1. Ge(100)-(2×1) with one OH and one H coadsorbed on each dimer in a non-alternating arrangement along the row, C atom (in C9H21O3Ti; bonded to H, O and 2 C; one of 3 alike) of the adsorbed product of the step O-H* + Ti(OiPr)4 → O-Ti(OiPr)3* + iPrOH, coverage 0.78 × 10¹⁴ cm⁻²: r2SCAN on r2SCAN+rVV10 geometries (remark: the product may have lower forms) Bader charge on C in the ground state 0.53 e, Bader charge of C with the core hole (hole charge included) -0.55 e, change in adsorbate Bader electron population from the ground state to the core-hole state (overestimates electron transfer) 0.14
2. H-decorated V_N near the interface between SiO2 and the polar Al0.25Ga0.75N surfaces, interface 1: metal-face Al0.25Ga0.75N(0001)/SiO2, 1.3 Å into Al0.25Ga0.75N: HSE06 (remark: one site in one model) total spin magnetization in charge state 0 0.00 μ_B, distance from the H atom to its nearest bonded neighbor, Ga, in the 0 charge state 1.565 angstrom, intrinsic atomic orbital (IAO) partial charge of H in charge state 0 -0.15 e
3. O interstitial near the amorphous Al2O3/amorphous InGaZnO4 interface, 4.1 Å into the amorphous InGaZnO4 from interface 2, bonded to 1 Ga + 1 O + 1 Zn at charge 0, bonded to 1 Al + 2 In + 1 Zn at charge -2: HSE06 (remark: one site in one model; shallow levels aren't counted; includes a wider rearrangement of the stack; its depth differs with its charge) stable charge state at the a-InGaZnO4 VBM 0.00 e, defect charge state with the Fermi level at the conduction band edge of amorphous InGaZnO4 -2 e
4. O2 adsorbed on Rh(100): detailed balance with unit sticking on RPBE//rev-vdW-DF2 (remark: the same calculation in rev-vdW-DF2 missed its lab check on binding energies) log10(kd/s⁻¹) for desorption at 200 °C 3.4, log10(kd/s⁻¹) for desorption at 300 °C 5.7, log10(kd/s⁻¹) for desorption at 400 °C 7.2
5. rhombohedral LaAlO3 (space group R-3c), Sc on Al's site: HSE06 (remark: this charge state isn't settled) nearest-neighbor Sc-O distance (charge state 0) 2.01 angstrom, Sc displacement from the ideal lattice site, charge state 0 0.00 angstrom
6. dissociation of adsorbed MoOCl3 into adsorbed MoOCl2 and Cl on C2H5-precovered Mo(110) (3.6 C2H5 per nm²), supercell area of 1.12 nm²: rev-vdW-DF2 (remark: this method missed its lab check on clean surfaces' barriers; the layer rearranges into a higher form than its reference, and a lower one may exist; further bonds break past the saddle) apparent activation energy relative to the gas-phase reactant -4.29 eV, transition-state energy relative to that on the clean surface, both referenced to the gas phase 0.87 eV
7. reaction Ir(C2H4)2(acac)* → Ir(CH3C(O)CC(CH3)O)(C2H4)2* + H* on Ir(211) precovered with 2.2 B per nm², 1.82 nm² cell, acac: acetylacetonate: rev-vdW-DF2 (remark: this method missed its lab check on clean surfaces' barriers) apparent activation energy relative to the gas-phase reactant -2.60 eV, transition-state energy relative to that on the clean surface, both referenced to the gas phase -0.24 eV
8. short-circuited metal-insulator-metal stack (metal: Pt(111), insulator: wurtzite Al0.67Sc0.33N(0001)), 8 cation planes thick, ordered alloy (minority cations in zigzag chains), epitaxially strained fcc Pt, ideally abrupt interfaces, single polar domain, Ga replacing 100% of the film's outermost cations at the top interface, P down, away from the top interface: PBEsol with a finer k-mesh on r2SCAN+rVV10 geometries (remark: the same calculation in HSE06 missed its lab check) electron barrier height for polarization directed away from the interface 1.32 eV, φBn at the interface where P points from the film into the electrode 1.86 eV, EF − EV at the interface that the polarisation points away from 1.55 eV, hole barrier height for polarization directed toward the interface 1.00 eV
9. gaseous AlCl2(NMe2), name: dichloro(dimethylamido)aluminium: G0W0@ωB97X-D3(BJ)//ωB97X-D3(BJ) (remark: not checked against measurements) binding energy of occupied level 8, counted from the highest, with levels of like energy grouped 13.5 eV, binding energy of occupied level 9, counted from the highest, with levels of like energy grouped 14.2 eV, binding energy of occupied level 10, counted from the highest, with levels of like energy grouped 14.8 eV, binding energy of occupied level 11, counted from the highest, with levels of like energy grouped 15.6 eV, binding energy of occupied level 12, counted from the highest, with levels of like energy grouped 15.9 eV, binding energy of occupied level 13, counted from the highest, with levels of like energy grouped 16.7 eV
10. clean wz-ZnO(10-10) surface, surface Zn atom (bonded to 3 O, and to F of the adsorbate; 1.0 Å below the adsorbate-free surface's top heavy atom; one of 3 alike) beside reacted MoF6 (split into F5MoO (with O from the slab, on Zn) and F (on Zn)), coverage 0.75 × 10¹⁴ cm⁻²: PBEsol ΔSCF on r2SCAN+rVV10 geometries (remark: its lab check passed, but had no case like this; other products may be lower) XPS chemical shift of Zn 2p3/2 from the substrate component 0.20 eV
11. gaseous Si(O)MeCl, name: chloro(methyl)oxosilicon: G0W0@ωB97X-D3(BJ)//ωB97X-D3(BJ) (remark: not checked against measurements) binding energy of occupied level 9, counted from the highest, with levels of like energy grouped 24.0 eV, binding energy of occupied level 10, counted from the highest, with levels of like energy grouped 26.2 eV, binding energy of occupied level 11, counted from the highest, with levels of like energy grouped 28.6 eV
12. monoclinic HfO2 (space group P21/c), W on Hf's site next to interstitial H, net spin 1 μB at charge 0 and 2 μB at charge -1: HSE06 (remark: the host also self-traps holes; such energies were too low in their lab check) Eem^vert (h⁺ capture, initial q = -1) 3.33 eV
13. (110)-oriented silicon with hydrogen surface termination outside the reaction site, band of the antisymmetric B-H stretch of BH2 bonded to Si (one mode per cell) at the reacting site after the step BH3(g) → BH2* + H* (at two bonded surface atoms (bare Si and bare Si)), 1.3 nm² surface cell: rev-vdW-DF2 (remark: not checked against measurements; the product may have lower forms) infrared intensity per cell for polarization perpendicular to the surface 0.8 km/mol
14. wurtzite GaN (space group P63mc), Be on Ga's site next to Fe on Ga's site, in its lowest form at each charge: HSE06 (remark: not checked against measurements) formation energy relative to the unstrained crystal at -1.5% hydrostatic volume strain, defect charge 0 -83 meV, formation energy relative to the unstrained crystal at +1.5% hydrostatic volume strain, defect charge 0 68 meV, ΔE_form (-2% biaxial strain, (001) plane, q = 0) -154 meV, ΔE_form (+2% biaxial strain, (001) plane, q = 0) 40 meV, strain-induced shift in formation energy for the lowest-energy defect orientation, uniaxial stress along [100], -1% strain, q = 0 -39 meV, strain-induced shift in formation energy for the lowest-energy defect orientation, uniaxial stress along [100], +1% strain, q = 0 -1 meV
15. monoclinic Ga2O3, (Ti_Ga + V_Ga) complex, charge +1, spin 1/2, on the Ga site with 4 O at a mean 1.84 Å and the Ga site with 4 O at a mean 1.84 Å, about C2 symmetry, nucleus: O with 4 Ga at 1.88 to 2.10 Å, 2.79 Å from the atom with the most spin, mean of 2 alike: DD-PBE0 on HSE06 geometries (remark: the ground state is unsure; may be spin-contaminated) a_iso(¹⁷O) -3.25 MHz, anisotropic part b of the ¹⁷O hyperfine interaction (A∥ = a_iso + 2b) -3.94 MHz, ¹⁷O quadrupolar coupling constant CQ -2.30 MHz, Voronoi spin population of the atom 0.020 electrons
16. α-AlF3(01-12), six-coordinated site, reaction Al(NMe2)* + 2 F* → Al vacancy + AlF2(NMe2)(g) at a top Al atom (originally bonded to 6 F), 1.92 nm² supercell: ωB97M-V//r2SCAN+rVV10 (remark: not checked against measurements) energy to desorb the etch product 5.26 eV